First-principles data

MoTeS on WSeTe by HSE06 with r²SCAN's spin-orbit shift (remark: unreliable, as it has next to no gap) => computed E_g(WSeTe) 1.49 eV, computed E_g(MoTeS) 1.49 eV